We ran r²SCAN with spin-orbit coupling on BiInF8 (space group #12) and found that its Rashba contribution to the spin texture at the conduction band edge (r2SCAN) is 0.00 % and its r2SCAN VBM valley splitting is 0.000 meV.